Simulation summary

At the HSE06 level, TiCu<sub>2</sub>Al in P6<sub>3</sub>/mmc shows a calculated electronic band gap of 0.00 eV.
At the r2SCAN+SOC level, CaCu<sub>4</sub>As<sub>2</sub> in R-3m shows an E<sub>form</sub> of -0.41 eV/atom.
At the r2SCAN level, rhombohedral lanthanum gallate (+2.4% biaxial strain in the (0001) plane) shows a low-frequency dielectric constant of 33.8. As measured, unstrained LaGaO3 (distorted perovskite, Pnma) has a static permittivity of 25.
At the optPBE-vdW level, MoCo3Al2 in P4/mmm shows a cell volume per atom of 12.1 Å3/atom.
According to HSE06, Ca<sub>6</sub>Ge<sub>2</sub>O in Fm-3m has a calculated electronic band gap of 0.81 eV.
According to HSE06, Ru2SiGe3 in P3m1 (on the lattice of Sn2SiGe3) has a calculated electronic band gap of 0.00 eV.
According to SG4, AuPt<sub>2</sub>Zn in I-4m2 has an average DOS within approximately ±0.2 eV of the Fermi level of 0.594 states/eV per atom and a mean carrier speed at the Fermi energy of 4.168 10⁵ m/s.
At the LAK level, Cd<sub>2</sub>PtAg in P4/mmm (remark: doubtful: it includes the strain energy of another functional's geometry) shows an E<sub>form</sub> of -0.16 eV/atom.
According to PBEsol, SrTa<sub>2</sub>S<sub>5</sub>O in Cm (+1% uniaxial strain along [001]) has a lowest optical phonon frequency at Γ (imaginary shown as negative) of -39.35 cm-1.
According to MACE-MPA-0 (machine-learned potential), Ge<sub>5</sub>Sb<sub>3</sub> in Pm-3m has a G<sub>VRH</sub> of 29.50 GPa, a polycrystalline Young's modulus (Hill) of 75.49 GPa, a highest Γ-point phonon frequency of the simulation cell of 136.2 cm-1, a Poisson's ratio (Voigt–Reuss–Hill average) of 0.280, a longitudinal sound velocity v<sub>l</sub> (polycrystalline) of 3.874 km s⁻¹ and a polycrystalline transverse sound velocity of 2.143 km s⁻¹.
According to rSCAN, La<sub>2</sub>Ag<sub>5</sub>PtAl<sub>4</sub> in Cmmm (remark: doubtful: it includes the strain energy of another functional's geometry) has an E<sub>form</sub> of -0.43 eV/atom.
At the OFR2 level, MgHfN<sub>2</sub> in R-3m (-1.5% uniaxial strain along [0001]) shows an E<sub>strained</sub> − E<sub>unstrained</sub> of 2.915 meV per atom and a uniaxial stress (tension positive) of -5.482 GPa.